First-principles data

Task: estimate the r²SCAN result for the hexagonal HfN (10-10) surface (P63/mmc) (5.4 Å film) (remark: doubtful: it includes the strain energy of another functional's geometry).
Answer: E_surf 2.16 J/m2